DFT results

DFT (r2SCAN) run on ScNbC₂ [R3̄m, #166], on the lattice of TiNbC2 finished: 300 K lattice-scattering resistivity in the basal plane = 15.18 μΩ·cm, ρ_ph(300 K) along c = 13.76 μΩ·cm, EPC constant λ = 0.201, mean free path of electrons at 300 K = 20.84 nm
PET-MAD-S 1.6+D3(BJ) (machine-learned potential) run on InAlGa₂TeSe₃ [Cm, #8], +0.8% biaxial strain in the (100) plane (remark: without LO-TO splitting) finished: ω_max(Γ) = 374 cm^-1
DFT (PBEsol) run on WHfMoO₆ [P1, #1] (remark: not the ground state; doubtful) finished: largest single-site spin moment (m_max) = 0.538 Bohr magnetons
hybrid DFT (HSE06) run on Y2PtCu [P4/mmm] (remark: without LO-TO splitting) finished: ω_max(Γ) = 177 cm^-1
SevenNet-0 (machine-learned potential) run on Ge₃Se₄O₂ [P1, #1] finished: G_Hill = 12.23 GPa, polycrystalline Young's modulus (Hill) = 31.44 GPa, highest zone-center phonon frequency of the computed cell = 695.3 cm^-1, alloy formation enthalpy from the P3121 parent compounds GeO₂ and GeSe₂ = 95.17 meV atom⁻¹, Poisson's ratio (Hill) = 0.285, isotropic aggregate V_P = 3.107 km/s
r2SCAN+SOC run on Mg₂ZnSSe₂ [Imm2, #44] finished: enthalpy of formation = -1.29 eV per atom
DFT (PBEsol) run on Cu₂Ga₂STe₃ [C2, #5] (remark: without LO-TO splitting) finished: ω_max(Γ) = 304 cm^-1
PET-MAD-S 1.6 (machine-learned potential) run on In₆P₃As₂Sb [P3m1, #156] (remark: without LO-TO splitting) finished: ω_max(Γ) = 320 cm^-1
DFT (r2SCAN) run on MgCdZn2O4 [R3m] finished: theoretical bandgap = 0.79 eV
BEEF-vdW run on InHCl2 [R-3m] finished: theoretical bandgap = 3.03 eV
SevenNet-l3i5 (machine-learned potential) run on Li₆OTe₂ [Fm3̄m, #225] finished: G_Hill = 12.93 GPa, polycrystalline Young's modulus (Hill) = 33.14 GPa, elastic tensor component C11 = 52.10 GPa, elastic tensor component C12 = 11.86 GPa, elastic tensor component C44 = 9.54 GPa, Poisson's ratio (Hill) = 0.281
hybrid DFT (HSE06) run on LiZrRhSn [F4̄3m, #216], -2.25% biaxial strain in the (001) plane, other dimensions held finished: theoretical minimum direct band gap = 2.446 eV
DFT (r2SCAN) run on MgZn₃O₄ [Cmmm, #65], -0.8% uniaxial strain along [100] finished: unit-cell parameter a = 5.972 Å, b lattice parameter = 8.549 Å, c-axis length = 3.017 Å, mass per unit volume = 6.133 g/cm³, mean nearest-neighbor separation = 2.116 Å, minimum first-shell distance around O = 2.103 Å
CHGNet 0.3.0 (machine-learned potential) run on Hf₃BN₂ [Immm, #71], -0.75% biaxial strain in the (001) plane finished: E_strain = 1.247 meV atom⁻¹, half-trace of the in-plane stress tensor (compression negative) = -2.255 GPa
DFT (PBEsol) run on Cd₄SnS₄Te [R3m, #160] finished: enthalpy of formation = -0.47 eV per atom
hybrid DFT (HSE06) run on NbNi [P4/mmm, #123] finished: theoretical bandgap = 0.00 eV